Computed values

[r2SCAN ΔSCF on r2SCAN+rVV10 geometries] uncovered (111) face of platinum, surface Pt atom (bonded to 9 Pt, and to Si of the adsorbate; 0.2 Å above the adsorbate-free surface's top heavy atom; one of 4 alike) beside reacted Si2Cl6 (split into Cl3Si (on Pt), Cl2Si (on Pt) and Cl (on Pt)), coverage 0.94 per nm² (remark: its lab check passed, but had no case like this; other products may be lower): E_B(Pt 4f7/2) (E_F = 0, calibrated to one experimental line) = 71.48 eV, ΔE_B(Pt 4f7/2) relative to the substrate line = 0.41 eV, initial-state term of ΔE_B(Pt 4f7/2) relative to the substrate line = -0.05 eV, Pt 4f7/2 XPS shift due to final-state effects, measured from the substrate's own peak = 0.46 eV